Y2Pt6Al [C2/m] | PET-MAD-S 1.6 (machine-learned potential) (remark: without LO-TO splitting) | ω_max(Γ) 427 cm-1
NiAgZn4 [C2/m] | PET-OMat-S (machine-learned potential) (remark: without LO-TO splitting) | ω_max(Γ) 220 cm-1
TiMnFePt [No. 216] | PET-OMat-S (machine-learned potential) (remark: without LO-TO splitting) | ω_max(Γ) 233 cm-1
La2Mn2CGe2 [C2/m] | DFT (PBEsol) (remark: without LO-TO splitting) | ω_max(Γ) 780 cm-1
Nb3W2Mo [No. 99] | PET-OMAD-S (machine-learned potential) (remark: without LO-TO splitting) | ω_max(Γ) 248 cm-1
Nb4V2Mo3 [No. 164] | DFT (PBEsol) (remark: without LO-TO splitting) | ω_max(Γ) 262 cm-1
Sc2SnO2 [I4/mmm] | MACE-MPA-0 (machine-learned potential) (remark: without LO-TO splitting) | ω_max(Γ) 569 cm-1
TaWS4 [No. 59] | rVV10 (remark: without LO-TO splitting) | ω_max(Γ) 387 cm-1
La2IrPd [No. 38] | PET-MAD-S 1.6 (machine-learned potential) (remark: without LO-TO splitting) | ω_max(Γ) 129 cm-1
NaRhF6 [Fm-3m] | DFT (PBEsol) (remark: without LO-TO splitting) | ω_max(Γ) 646 cm-1
Pd2AsTe [No. 14] | PET-OMat-S (machine-learned potential) (remark: without LO-TO splitting) | ω_max(Γ) 187 cm-1
TiP2O6F2 [No. 164] | rVV10 (remark: without LO-TO splitting) | ω_max(Γ) 1110 cm-1
Y3CuZn2 [P4/mmm] | PET-OMAD-S (machine-learned potential) (remark: without LO-TO splitting) | ω_max(Γ) 156 cm-1
TaW2Mo2 [R-3m] | EAM (force field) (remark: without LO-TO splitting) | ω_max(Γ) 233 cm-1
Ni6Ga8Al [R-3] | DFT (PBEsol) (remark: without LO-TO splitting) | ω_max(Γ) 362 cm-1
BaAu2GaAl [No. 119] | PET-OMAD-S (machine-learned potential) (remark: without LO-TO splitting) | ω_max(Γ) 230 cm-1
TiTa4Mo5 [No. 123] | EAM (force field) (remark: without LO-TO splitting) | ω_max(Γ) 243 cm-1
Sc3Pd2Al3Si [P-62m] | PET-MAD-S 1.6 (machine-learned potential) (remark: without LO-TO splitting) | ω_max(Γ) 338 cm-1
ordered Cd0.75Zn0.25Te [No. 26] | DFT (PBEsol) (remark: without LO-TO splitting) | ω_max(Γ) 183 cm-1
ordered K0.5Na0.5C [No. 62] | DFT (PBEsol) (remark: without LO-TO splitting) | ω_max(Γ) 1854 cm-1
BaMgO2 [No. 129] | MACE-MPA-0 (machine-learned potential) (remark: without LO-TO splitting) | ω_max(Γ) 501 cm-1
YNi2CuGa4 [No. 166] | SevenNet-l3i5 (machine-learned potential) (remark: without LO-TO splitting) | ω_max(Γ) 216 cm-1
Sc4FeZn3 [No. 123] | DFT (PBEsol) (remark: without LO-TO splitting) | ω_max(Γ) 292 cm-1
FeVO4-IV | PET-OMat-S (machine-learned potential) (remark: not the ground state; without LO-TO splitting) | ω_max(Γ) 768 cm-1
Sn6AsTe3S2 [No. 12] | DFT (PBEsol) (remark: without LO-TO splitting) | ω_max(Γ) 153 cm-1
Pd2Cu2InSn [No. 107] | DFT (PBEsol) (remark: without LO-TO splitting) | ω_max(Γ) 207 cm-1
CaCu2Ge [No. 194] | PET-MAD-S 1.6 (machine-learned potential) (remark: without LO-TO splitting) | ω_max(Γ) 247 cm-1
SrAuP [No. 36] | DFT (PBEsol) (remark: without LO-TO splitting) | ω_max(Γ) 315 cm-1
Na3Ba3AsSb2 [No. 189] | DFT (PBEsol) (remark: without LO-TO splitting) | ω_max(Γ) 178 cm-1
CdHg4Se2Te3 [I-4m2] | DFT (PBEsol) (remark: without LO-TO splitting) | ω_max(Γ) 157 cm-1
In3As2Sb [No. 36] | DFT (PBEsol) (remark: without LO-TO splitting) | ω_max(Γ) 216 cm-1
Mn3Co [No. 139] | MACE-MPA-0 (machine-learned potential) (remark: without LO-TO splitting) | ω_max(Γ) 195 cm-1